Computed values

Within PBEsol with a finer k-mesh on r2SCAN+rVV10 geometries, a short-circuited WN(0001)/ZrO₂(111)/WN(0001) capacitor with a polar Pca2_1 film and N-terminated electrodes (single-domain film of 6 cation layers, sharp interfaces, WN (NiAs structure) strained to the film lattice, P relative to cubic fluorite) (remark: the same calculation in HSE06 missed its lab check; an electrode reconstructed) is found to have an n-type Schottky barrier with polarisation pointing away from the interface of 3.15 eV, an E_C − E_F at the interface that the polarisation points towards of 2.32 eV, a hole injection barrier at the electrode from which the polarization points away of 0.58 eV and a Schottky barrier for holes Φ_Bp (P toward the contact) of 1.41 eV.
A random atom in amorphous 1:2:1 indium-gallium-zinc oxide (free of defects) was studied in LAK ΔSCF on r2SCAN geometries (remark: not checked against measurements; a learned potential made the glass), where its average O 1s chemical shift for oxygen bonded to 1 In, 2 Ga and 1 Zn (3 sites, relative to the mean oxygen binding energy in the defect-free film) equals 0.55 eV, its average O 1s chemical shift for oxygen bonded to 1 In, 1 Ga and 1 Zn (3 sites, relative to the mean oxygen binding energy in the defect-free film) equals -0.18 eV, its average Zn 2p chemical shift from the mean zinc binding energy in the defect-free film (8 sites) equals -0.06 eV, its ΔBE(Zn 2p) relative to the Zn mean in the defect-free film (min of 8 sites) equals -0.42 eV, its Zn 2p binding energy minus its mean over Zn atoms in the defect-free film, highest of 8 sites equals 0.22 eV and its Zn 2p ΔBE spread (1σ over 8 sites) equals 0.22 eV.
Within PBEsol + defect scattering theory, Sn on Ru's site in Ru (P63/mmc) is found to have an orientationally averaged specific residual resistivity (dilute limit) of 7.95 μΩ cm per at.%.
Cu(NH₂OH)₂(H₂O)⁺ (aq) (T-shaped, singlet, ligand bound by 2 amine N, protonated at O on N ×2; ligand, in any protonation state: hydroxylamine) was studied in ωB97M-V/SMD//B3LYP-D4 with no outer waters, where its highest occupied orbital eigenvalue ε_H equals -9.139 eV, its lowest unoccupied MO energy (orbital may be spatially diffuse) equals 0.684 eV, its implicit solvation energy equals -281.5 kJ/mol and its dipole moment in the center-of-mass frame equals 2.84 D.
the gas-phase reaction SiCl2(NMe2)2 → SiCl2(NMe2) + NMe2 was studied in a collision-limit estimate on ωB97M(2)//PBE0-D3(BJ) (remark: not checked against measurements), where its upper-limit estimate of log10(k_∞ / s⁻¹) at T = 200 °C equals -25.7, its upper-limit estimate of log10(k_∞ / s⁻¹) at T = 300 °C equals -17.7 and its upper-limit estimate of log10(k_∞ / s⁻¹) at T = 400 °C equals -12.0.
Within transition-state theory on rev-vdW-DF2//r2SCAN+rVV10, WF6 adsorbed on a full inhibitor layer of aniline (bound by aniline + OH* → C6H6N* + H2O; 4.5 per nm²) on amorphous Al₂O₃ with 7.2 OH/nm² (10 Pa gas pressure, 1.11 nm² cell) (remark: not checked against measurements; one patch of a glass that a learned potential made; the slab has a lower form; with estimated vibrations) is found to have a log10 of the equilibrium fractional coverage of the molecular (non-dissociated) precursor state at 400 °C, ignoring its reactions of -10.6.
the thermal ALD cycle MoCl₅ → purge → Si₂H₆ → purge for MoSi₂ on Si-terminated MoSi₂(112) of the tetragonal phase (doses: 10 Pa for 2 s then 100 Pa for 10 s, with 5 s purges) was studied in a mean-field microkinetic model on optB88-vdW//rev-vdW-DF2 (worse than guessing on published processes) (remark: this model missed its lab check; some by-products' volatility is assumed; saturation is unsure, as dense layers rebuild the surface; etching; that may be false, as this functional puts deposition too far uphill; the amount may depend on the film's assumed reach), where its net per-cycle Mo growth at 200 °C equals -2.5 atoms/nm², its net per-cycle Si growth at 200 °C equals -4.9 atoms/nm², its net per-cycle Mo growth at 300 °C equals -5.0 atoms/nm², its net per-cycle Si growth at 300 °C equals -10 atoms/nm², its net per-cycle Mo growth at 400 °C equals -5.0 atoms/nm² and its net per-cycle Si growth at 400 °C equals -10 atoms/nm².
Within r2SCAN+rVV10, the clean (100) surface of TiC (simulation cell cross-section 1.21 nm²) is found to have a work function Φ of 4.50 eV.
Within r2SCAN+rVV10, B-substituted wurtzite Al₀.₇₅Sc₀.₂₅N (8.33% cation-site substitution) ((0001) epitaxial film, -3% biaxial strain, alloy modeled by one Al₃₂Sc₁₂B₄N₄₈ SQS) is found to have a cell volume per cation of 21.33 Å^3, a lattice parameter ratio c/a of 1.638, an internal parameter u averaged over the cell of 0.3736 and a mean in-plane stress (tensile positive) of -10.7 GPa.
N on O's site in amorphous InGaZnO4 (mean over 6 sites with 1 In + 1 Ga + 1 Zn around the replaced O) was studied in HSE06 hybrid DFT (remark: a learned potential made the glass; not checked against measurements, and a related check on crystals missed), where its (1-/1+) level relative to the valence band maximum equals 1.60 eV.
A C atom (bonded to H and 2 C; one of 4 alike) of intact adsorbed MgCp2 on adsorbate-free Si(100) with buckled Si-Si dimers in a p(2×2) arrangement (surface coverage 0.85 nm⁻²) was studied in r2SCAN ΔSCF on r2SCAN+rVV10 geometries (remark: not checked against measurements; partly dissociated, with a bond stretched by over 18%; less sure, as electrons probably drifted into a level that the hole pulls down), where its C 1s core-level shift with respect to C bound to H, 2 C and Mg in gas-phase magnesocene equals -0.63 eV and its final-state (screening) part of the C 1s shift (relative to C bonded to H, 2 C and Mg in gaseous MgCp2) equals -2.23 eV.
Within rev-vdW-DF2, an atomic oxygen overlayer on the silicon-terminated (210) face of HfSi (unit cell with b < c < a) (cell cross-section 1.07 nm^2) is found to have a work function Φ at 13.1 nm⁻² of 5.75 eV, a mean net charge per adsorbate from Bader analysis, coverage 13.1 per nm² of -1.43 e, a work function Φ at 15.0 nm⁻² of 5.82 eV and a mean net charge per adsorbate from Bader analysis, coverage 15.0 per nm² of -1.44 e.